As4TeSe5, sheet by PBEsol => mixing energy relative to isostructural As2Se3 and As2Te3 sheets 7.951 meV atom⁻¹